Cd<sub>2</sub>Rb<sub>2</sub>OSe<sub>2</sub> (#12), (010) face, film 6.4 angstroms in thickness; r2SCAN+D4 (remark: doubtful: it includes the strain energy of another functional's geometry); surface energy σ: 0.50 J m-2
AlZn<sub>5</sub>Ag<sub>4</sub> (#123), (110) face, film 7.9 angstroms in thickness; PET-OMat-S (machine-learned potential); surface energy σ: 0.85 J m-2
Pb<sub>5</sub>Se<sub>4</sub>Te (#71), (010) face, film 9.3 angstroms in thickness; LDA (remark: doubtful: it includes the strain energy of another functional's geometry); surface energy σ: 0.38 J m-2
GaInAgLa (#216), (110) face, film 5.0 angstroms in thickness; PBEsol; surface energy σ: 0.86 J m-2
VCsCl<sub>6</sub> (#216), (110) face, film 7.1 angstroms in thickness; LDA (remark: doubtful: it includes the strain energy of another functional's geometry); surface energy σ: 0.08 J m-2
AlNaFr<sub>2</sub>Cl<sub>6</sub> (#225), (110) face, film 14.6 angstroms in thickness; r2SCAN+rVV10 (remark: doubtful: it includes the strain energy of another functional's geometry); surface energy σ: 0.34 J m-2
MnKRbF<sub>6</sub> (#216), (110) face, film 8.8 angstroms in thickness; r2SCAN; surface energy σ: 0.20 J m-2
In<sub>4</sub>Pt (#125), (101) face, film 4.3 angstroms in thickness; PBEsol; surface energy σ: 0.71 J m-2
Al<sub>8</sub>Au (#139), (001) face, film 6.0 angstroms in thickness; LDA (remark: doubtful: it includes the strain energy of another functional's geometry); surface energy σ: 1.11 J m-2
RuTaGe (#187), (11-20) face, film 8.5 angstroms in thickness; PBEsol; surface energy σ: 2.57 J m-2
Pt<sub>5</sub>W (#155), (10-10) face, film 4.2 angstroms in thickness; HSE06 (remark: doubtful: it includes the strain energy of another functional's geometry); surface energy σ: 2.13 J m-2
FeMnB<sub>2</sub> (#38), (010) face, film 5.8 angstroms in thickness; PET-OMat-S (machine-learned potential); surface energy σ: 3.15 J m-2
Tl2PtCl5Br (I4mm), (100) surface, 6.9 Å film; r2SCAN; surface energy σ: 0.11 J m-2
In<sub>5</sub>NP<sub>4</sub> (#160), (11-20) face, film 6.1 angstroms in thickness; r2SCAN+D3(BJ)-ATM; surface energy σ: 0.80 J m-2
CeRh2Ge2 (100) surface (I4/mmm), film 6.2 angstroms in thickness; LDA+SOC (remark: doubtful: it includes the strain energy of another functional's geometry); surface energy σ: 1.89 J m-2
Pd3Au2Al (Cmmm), (010) surface, 6.2 Å film; PBEsol; surface energy σ: 1.67 J m-2
GaIrGe<sub>2</sub> (#63), (110) face, film 10.7 angstroms in thickness; MACE-MPA-0 (machine-learned potential); surface energy σ: 1.10 J m-2
HgCd<sub>3</sub>Se<sub>4</sub> (#26), (010) face, film 14.9 angstroms in thickness; HSE06; surface energy σ: 0.22 J m-2
CuSrS<sub>2</sub> (#63), (001) face, film 9.0 angstroms in thickness; PET-OMAD-S (machine-learned potential); surface energy σ: 0.60 J m-2
Co<sub>2</sub>TiGe (#225), (110) face, film 6.1 angstroms in thickness; PBEsol; surface energy σ: 1.93 J m-2
IrHfCa (#129), (100) face, film 9.0 angstroms in thickness; HSE06 (remark: doubtful: it includes the strain energy of another functional's geometry); surface energy σ: 1.22 J m-2
AlCo<sub>3</sub> (#187), (11-20) face, film 6.4 angstroms in thickness; WC (remark: doubtful: it includes the strain energy of another functional's geometry); surface energy σ: 2.74 J m-2
PtRh<sub>4</sub>Ti<sub>5</sub> (#123), (101) face, film 11.4 angstroms in thickness; PET-OMat-S (machine-learned potential); surface energy σ: 2.04 J m-2
BaPdSi3 (I4mm), (100) surface, 4.4 Å film; MS-PBEl (remark: doubtful: it includes the strain energy of another functional's geometry); surface energy σ: 0.74 J m-2
Pd2Si (P4/nmm), (100) surface, 3.7 Å film; LDA (remark: doubtful: it includes the strain energy of another functional's geometry); surface energy σ: 1.71 J m-2
Hg2ZnTe3 (P3m1), (11-20) surface, 4.5 Å film; r2SCAN+D3(BJ)-ATM; surface energy σ: 0.22 J m-2
NbTi<sub>4</sub>Ge<sub>3</sub> (#140), (100) face, film 10.0 angstroms in thickness; HSE06 (remark: doubtful: it includes the strain energy of another functional's geometry); surface energy σ: 2.29 J m-2
InZrSc<sub>2</sub> (#139), (100) face, film 8.8 angstroms in thickness; HSE06 (remark: doubtful: it includes the strain energy of another functional's geometry); surface energy σ: 1.44 J m-2
NiPt<sub>4</sub>Co (#123), (110) face, film 5.7 angstroms in thickness; HSE06 (remark: doubtful: it includes the strain energy of another functional's geometry); surface energy σ: 2.12 J m-2
Rh<sub>2</sub>ThB<sub>2</sub>C (#139), (100) face, film 3.8 angstroms in thickness; PBEsol; surface energy σ: 2.28 J m-2
Zr2GaN (R3m), (11-20) surface, 9.7 Å film; HSE06 (remark: doubtful: it includes the strain energy of another functional's geometry); surface energy σ: 1.89 J m-2
LaCoGe3 (I4mm), (100) surface, 4.3 Å film; HSE06 (remark: doubtful: it includes the strain energy of another functional's geometry); surface energy σ: 1.21 J m-2